First-principles data

Crystal, Symmetry, Case, Functional, Result
CsKCl2, "R-3m, no. 166", 6 GPa, PBE, calculated E_g^dir 5.355 eV
TlPbCrF6, "P-31c, no. 163", -, PBE+U, highest spin moment of any atom 2.920 μB
Hf3ZrC4, R-3m, -1.5% uniaxial strain along [0001], AM05, DOS within ~0.2 eV of E_F 0.144 states/eV per atom
MgSnO2, "P4mm, no. 99", -, PBE+D3(BJ), volume 17 A^3/atom